We ran HSE06 on r2SCAN geometries on a Zn atom (neighbours O at 1.85, 1.86 and 1.92 Å; nearest metal Ga at 3.00 Å; 3.15 Å from the defect) at interstitial H (charge +1; as a hydroxyl; nearest metals Ga at 2.5 Å, In at 2.7 Å, In at 3.0 Å, Zn at 3.0 Å and Ga at 3.1 Å) in amorphous In-Ga-Zn-O (In:Ga:Zn = 1:2:1) (remark: such values missed their lab check; a learned potential made the glass) and found that its zinc-67 quadrupolar coupling C_Q is 54.6 MHz and its electric field gradient asymmetry parameter is 0.40.
When an O atom (bonded to 1 H at 0.97 Å and 3 Hf at 2.21 to 2.83 Å; bonded to the added H; 1.8 Å into the amorphous HfO2 from the interface) at an O vacancy with added H (charge +3; 0.9 Å into the amorphous HfO2 from the interface) in a stack of a-HfO2/a-SiO2 stack is calculated with PBEsol ΔSCF on HSE06 geometries (remark: atoms' shifts narrowly missed their lab check; one small model of the interface; includes a wider rearrangement of the stack; atoms move off their sites; the passivant doesn't stay bonded at the defect), the core-level shift (CLS) of O 1s from its mean binding energy inside the pristine (defect-free) amorphous HfO2 is 2.17 eV, the O 1s ΔBE (initial-state part, ref. mean BE inside a-HfO2 without the defect) is 1.43 eV and the O 1s binding energy shift arising from final-state effects, relative to the average line inside the amorphous HfO2 in the absence of the defect is 0.74 eV.
When a C atom (bonded to H and 2 C) of intact adsorbed acetylacetone (enol) on wurtzite ZnO(10-10) fluorinated to 11.9 F/nm² (adsorbate coverage of 0.75 per nm²) is calculated with r2SCAN+rVV10 (remark: the surface is metastable, as it has a lower form; at best metastable, as a reacted form is lower; a bond of the surface opens), the C–H bond length is 1.08 Å, the smallest bonded C–C distance is 1.38 Å, the largest bonded C–C distance is 1.40 Å and the height above the topmost non-hydrogen atom of the adsorbate-free surface is 2.2 Å.
We ran r2SCAN+rVV10 on Re_2/β-Si3N4(10-10), NH2 density 4.5 nm⁻², NH density 4.5 nm⁻² (minimum-energy configuration found, non-reacted with the surface) (remark: this method missed its lab check; may include a change of the surface itself; the flat form isn't level) and found that its island binding energy per atom with respect to well-separated adatoms (> 0 if bound) is 2.01 eV, its single-atom removal energy, referenced to an isolated adatom on the surface is 4.02 eV, its ΔE per atom relative to bulk metal is 5.19 eV and its average energy per atom needed to remove all atoms of the cluster from the surface to vacuum as free atoms is 2.77 eV.
When P21/c HfO2 with 6.25% of the cations replaced by Gd, charge-balanced by O vacancies at 1.56% site concentration (εxx = εyy = 0% referred to the polar phase's (001) plane, this phase's own lowest-energy orientation, one SQS realization, Hf30Gd2O63) is calculated with HSE06 on r2SCAN+rVV10 geometries (remark: not checked against measurements; 4f levels left out), the highest occupied state relative to that of the polar Pca2_1 film (anion alignment) is -0.05 eV and the CBM relative to the polar Pca21 film's CBM, anion-aligned is 0.50 eV.
We ran r2SCAN on r2SCAN+rVV10 geometries on an O atom (in H3OSi; bonded to H and Si, and to Hf of the surface) of the adsorbed product of the step O-SiH2(NEt2)* + H2O → O-SiH2(OH)* + HNEt2 (earlier: SiH2(NEt2)2 binds at O-H and loses NEt2 as HNEt2) on OH-terminated m-HfO2(-111) (terminal OH: 2.3 nm⁻², bridging OH: 2.3 nm⁻²) (adsorbate coverage of 0.76 per nm²) (remark: the product may have lower forms) and found that its ground-state partial charge on O from Bader analysis is -1.42 e, its Bader charge on O in the core-hole state, including the charge of the hole is -0.88 e and its ΔN_Bader of the adsorbate (core-hole state minus ground state, overestimates charge transfer) is 0.22.
We ran HSE06 on the scandium–tantalum complex (Sc_{Zr}–Ta_{Zr}) in monoclinic ZrO2 (space group P21/c, No. 14) (charge -1, spin 1/2, about C1 symmetry, nucleus: O with 3 Zr at 2.15 to 2.27 Å and 1 Ta at 2.16 Å, 2.16 Å from the atom with the most spin) and found that its ¹⁷O principal hyperfine coupling constant (smallest in magnitude) is 3.90 MHz, its oxygen-17 hyperfine interaction tensor eigenvalue with the middle absolute value is 5.43 MHz, its ¹⁷O principal hyperfine coupling constant (largest in magnitude) is -6.64 MHz and its core-polarization contribution to the ¹⁷O isotropic hyperfine coupling constant is 1.49 MHz.
We ran HSE06 on r2SCAN geometries on an O atom (bonded to 2 In, 1 Ga and 1 Zn; 3.65 Å from the defect) at interstitial H (charge +1; as a hydroxyl; nearest metals In at 2.5 Å, In at 2.7 Å, In at 2.8 Å, Zn at 2.9 Å and Zn at 3.1 Å) in amorphous In-Ga-Zn-O (In:Ga:Zn = 2:1:3) (remark: such values missed their lab check; a learned potential made the glass) and found that its ¹⁷O quadrupolar coupling constant C_Q is 1.43 MHz.